Computed values

1. LiCo3Ni4Si14 [Immm], (100) surface, no spin: r²SCAN surface energy 1.41 J/m2
2. Mg6HfN2 [P-3m1]: r²SCAN density 3.74 g/cm³, energy above competing phases 79 meV/atom, cohesive energy 3.58 eV/atom, states at Fermi level 0.27 per eV per atom
3. Al3AgK2Te6 [C2/c], temperature: 300: Boltzmann equation in PET-MAD, on a structure that the potential relaxed and DFT didn't mean lattice thermal conductivity at 300 K by the Boltzmann equation in a learned potential 0.50 W/(m K), lattice thermal conductivity in its best direction at 300 K by the Boltzmann equation in a learned potential 0.64 W/(m K), lattice thermal conductivity in its worst direction at 300 K by the Boltzmann equation in a learned potential 0.29 W/(m K), ratio of the best direction's lattice thermal conductivity to the worst's at 300 K by the Boltzmann equation in a learned potential 2.24, mean lattice thermal conductivity with one isotope of each element at 300 K by the Boltzmann equation in a learned potential 0.50 W/(m K), mean width of the phonons, as a share of their frequency, at 300 K by the Boltzmann equation in a learned potential 3.20 %
4. NiCsO2 [P6/mmm]: r2SCAN+U net moment 0.00 μB/atom
5. InGa2P3 [Cmc21]: r2SCAN+rVV10 energy of formation -0.45 eV/atom
6. Ge2Br [P-3m1]: rev-vdW-DF2 volume 28.0 Å³/atom
7. Sn2TiO4(110) surface [P42/mbc]: r²SCAN ionization energy 4.95 eV
8. Pt5Se4 [P21/c]: r²SCAN net moment 0.00 μB/atom
9. GaAgGeSe4 [I-4]: r2SCAN+rVV10 bulk modulus 39 GPa
10. Sr3WO6 [Pnma]: r2SCAN+U energy of formation -2.99 eV/atom
11. InZr4C3(10-10) surface [P63/mmc]: GGA-PBEsol work function 3.66 eV
12. CuAuGa2Te4 [Pc], temperature: 900, bands: hse06, carriers: holes, doping: 19: phonons at Γ and the response to a field (r2SCAN) static permittivity, as AMSET was given it 14.4, polar phonon's effective energy 18 meV
13. Ag4Ca3I10 [P-1]: r²SCAN bulk modulus 9 GPa
14. GaPd(100) surface [P213]: r²SCAN surface energy 1.18 J/m2
15. TaIrNa2O6 [P21/c]: r²SCAN bulk modulus 147 GPa
16. NiLiO2 [C2/m]: r2SCAN+U bulk modulus 136 GPa